optB88-vdW//r2SCAN+rVV10 gives a full inhibitor layer of butylamine (bound by BuNH2 → C4H10N* + ½ H2) on pristine Cu(111) (grafting density 6.1 molecules/nm², 1.48 nm² simulation cell) (remark: r2SCAN+rVV10 missed its lab check on layers' densities and losses; the full layer is unfavourable at 200 °C and 100 Pa) a mean reaction energy per molecule of -0.30 eV and a reaction energy of putting back the most weakly held molecule of -0.59 eV.